Calculated properties

compound  space group  theory  bulk modulus B [GPa]
AlCa2Ir3  No. 166  r2SCAN  146
Ge4Na3Pt4  No. 217  r2SCAN  97